When TiCoCu$_{2}$ in P4mm (at 4.5 GPa) is calculated with PBEsol, the unit cell dimension a is 3.013 Å, the lattice constant c is 5.206 Å, the calculated density is 8.219 g cm⁻³, the average distance from each atom to its closest neighbor is 2.431 Å, the shortest bond length from Cu to its first coordination sphere is 2.434 Å and the maximum first-shell bond length around copper is 3.013 Å. When SnSi3 in R3m (+0.5% uniaxial strain along [11-20]) is calculated with PBEsol, the unit cell dimension a is 4.035 Å, the lattice constant c is 19.84 Å, the calculated density is 3.602 g cm⁻³, the average distance from each atom to its closest neighbor is 2.412 Å, the shortest bond length from Si to its first coordination sphere is 2.343 Å and the maximum first-shell bond length around silicon is 2.595 Å. When Li3Bi in P63/mmc is calculated with PBE, the unit cell dimension a is 4.789 Å, the lattice constant c is 8.510 Å, the calculated density is 4.515 g cm⁻³, the average distance from each atom to its closest neighbor is 2.764 Å, the shortest bond length from Li to its first coordination sphere is 2.763 Å and the maximum first-shell bond length around lithium is 3.142 Å. Experimentally, Li3Bi (Fm-3m) has a density of 5.03 g/cm³ (X-ray density). We ran PBE on CuAu-I ordered In$_{0.5}$Ga$_{0.5}$As in P$\bar{4}$m2 (-1.5% biaxial strain in the (001) plane) and found that its unit cell dimension a is 4.151 Å, its lattice constant c is 6.080 Å, its calculated density is 5.300 g cm⁻³, its average distance from each atom to its closest neighbor is 2.540 Å, its shortest bond length from Ga to its first coordination sphere is 2.505 Å and its maximum first-shell bond length around gallium is 2.505 Å. When ordered InP$_{0.5}$As$_{0.5}$ in Cm (-0.8% biaxial strain in the (001) plane) is calculated with PBEsol, the unit cell dimension a is 21.80 Å, the unit-cell parameter b is 4.200 Å, the lattice constant c is 7.351 Å, the calculated density is 5.258 g cm⁻³, the average distance from each atom to its closest neighbor is 2.559 Å and the shortest bond length from As to its first coordination sphere is 2.597 Å. When Tl2MnCoBr6 in P-3m1 (+2.25% biaxial strain in the (0001) plane) is calculated with PBE, the unit cell dimension a is 7.636 Å, the lattice constant c is 6.338 Å, the calculated density is 5.198 g cm⁻³, the average distance from each atom to its closest neighbor is 2.775 Å, the shortest bond length from Tl to its first coordination sphere is 3.421 Å and the maximum first-shell bond length around thallium is 3.854 Å. When SrMgCr4O8 in Imm2 is calculated with PBE+U, the unit cell dimension a is 7.636 Å, the unit-cell parameter b is 9.314 Å and the lattice constant c is 5.477 Å. We ran PBE on TaVN2 in Pmm2 (-1% uniaxial strain along [100]) and found that its unit cell dimension a is 2.761 Å, its unit-cell parameter b is 2.874 Å, its lattice constant c is 4.932 Å, its calculated density is 11.03 g cm⁻³, its average distance from each atom to its closest neighbor is 2.138 Å and its shortest bond length from N to its first coordination sphere is 2.123 Å. We ran PBEsol on AgCuCl$_{2}$ in R$\bar{3}$m and found that its unit cell dimension a is 3.587 Å, its lattice constant c is 19.19 Å, its calculated density is 5.647 g cm⁻³ and its average distance from each atom to its closest neighbor is 2.560 Å. When CoAl2 in I4/mmm is calculated with PBE, the unit cell dimension a is 3.044 Å, the lattice constant c is 8.346 Å, the calculated density is 4.848 g cm⁻³ and the average distance from each atom to its closest neighbor is 2.506 Å. When β-MoGe$_{2}$ is calculated with PBE, the unit cell dimension a is 3.334 Å, the lattice constant c is 8.285 Å, the calculated density is 8.699 g cm⁻³, the average distance from each atom to its closest neighbor is 2.692 Å, the shortest bond length from Mo to its first coordination sphere is 2.712 Å and the maximum first-shell bond length around molybdenum is 2.802 Å. Measurements on MoGe2 (I4/mmm) find a = 3.31 Å (MoSi2 type, high-temperature phase) and a density of 8.91 g/cm³ (β, MoSi2 type, calculated from X-ray cell). We ran PBE on YGaO$_{3}$ in I4/mcm (at 9 GPa) and found that its unit cell dimension a is 5.312 Å, its lattice constant c is 7.625 Å, its calculated density is 6.379 g cm⁻³, its average distance from each atom to its closest neighbor is 2.010 Å and its average nearest-neighbor distance at the 4-coordinate Y site is 2.323 Å. We ran rev-vdW-DF2 on B$_{4}$N$_{3}$P in P$\bar{6}$m2 and found that its unit cell dimension a is 2.728 Å, its lattice constant c is 13.24 Å, its calculated density is 2.261 g cm⁻³ and its average distance from each atom to its closest neighbor is 1.575 Å. When Hf$_{2}$Zr$_{3}$S$_{7}$Se$_{3}$ in P3m1 (-1.5% biaxial strain in the (0001) plane) is calculated with rev-vdW-DF2, the unit cell dimension a is 3.618 Å, the lattice constant c is 29.78 Å, the calculated density is 5.372 g cm⁻³, the average distance from each atom to its closest neighbor is 2.571 Å, the shortest bond length from Se to its first coordination sphere is 2.663 Å and the maximum first-shell bond length around selenium is 2.683 Å. When CaNSe$_{3}$ in R$\bar{3}$ is calculated with PBE+D3(BJ), the unit cell dimension a is 6.282 Å, the lattice constant c is 19.28 Å, the calculated density is 4.401 g cm⁻³ and the average distance from each atom to its closest neighbor is 2.090 Å. When LiAgSn$_{2}$ in P$\bar{3}$m1 (at 2 GPa) is calculated with PBE, the unit cell dimension a is 4.376 Å, the lattice constant c is 5.308 Å, the calculated density is 6.646 g cm⁻³, the average distance from each atom to its closest neighbor is 2.736 Å, the shortest bond length from Ag to its first coordination sphere is 2.654 Å and the maximum first-shell bond length around silver is 2.819 Å. When LiBiMnO$_{4}$ in Imma is calculated with PBE+U, the unit cell dimension a is 5.951 Å, the unit-cell parameter b is 6.908 Å and the lattice constant c is 9.360 Å. When simple cubic Bi is calculated with PBE, the unit cell dimension a is 3.274 Å, the calculated density is 9.886 g cm⁻³, the average distance from each atom to its closest neighbor is 3.274 Å and the shortest interatomic distance involving Bi is 3.274 Å. Experiment gives Bi (native bismuth, R-3m) a density of 9.8 g/cm³. We ran PBEsol on Na in Im$\bar{3}$m and found that its unit cell dimension a is 4.170 Å, its calculated density is 1.053 g cm⁻³ and its average distance from each atom to its closest neighbor is 3.611 Å. Experiment gives it a = 4.25 Å and a density of 0.971 g/cm³ (cubic, 298 K). When Na$_{2}$VMoO$_{4}$ in C2/m (+3% biaxial strain in the (010) plane) is calculated with PBEsol (remark: doubtful), the unit cell dimension a is 11.79 Å, the unit-cell parameter b is 2.834 Å, the lattice constant c is 5.121 Å, the calculated density is 5.037 g cm⁻³, the average distance from each atom to its closest neighbor is 2.132 Å and the shortest bond length from Mo to its first coordination sphere is 2.108 Å. We ran r2SCAN+D3(BJ) on 1T-PtS$_{2}$ and found that its unit cell dimension a is 3.552 Å, its lattice constant c is 5.089 Å, its calculated density is 7.742 g cm⁻³, its average distance from each atom to its closest neighbor is 2.387 Å and its shortest interatomic distance involving Pt is 2.387 Å. In the lab, it shows a = 3.543, c = 5.039 Å (Cd(OH)2 type, 293 K, X-ray powder diffraction) and a density of 7.7 g/cm³ (CdI2 type, single crystal, slightly Pt-deficient, hydrostatic weighing). When a two-dimensional crystal of Pt$_{3}$Se$_{4}$Te$_{2}$ is calculated with rev-vdW-DF2, the unit cell dimension a is 3.866 Å, the average distance from each atom to its closest neighbor is 2.590 Å and the thickness d from the bottommost to the topmost atom is 13.00 Å. We ran r2SCAN on Au2In6Sn in P-3m1 (P-3m1 order with 33% unlike pairs) and found that its unit cell dimension a is 4.715 Å, its lattice constant c is 12.11 Å, its calculated density is 8.559 g cm⁻³ and its average distance from each atom to its closest neighbor is 2.867 Å. We ran PBE+D3(BJ) on InGa3S4 in P3m1 (+1.5% uniaxial strain along [1-100]) and found that its unit cell dimension a is 3.706 Å, its lattice constant c is 15.54 Å, its calculated density is 4.102 g cm⁻³, its average distance from each atom to its closest neighbor is 2.404 Å, its shortest bond length from Ga to its first coordination sphere is 2.373 Å and its maximum first-shell bond length around gallium is 2.618 Å.